Simulation summary

* Al2BAs3 (P3m1): PBE (remark: doubtful: the gap is so narrow that the bands may be inverted) direction-averaged hole mass m_h (harmonic mean) 0.197 mₑ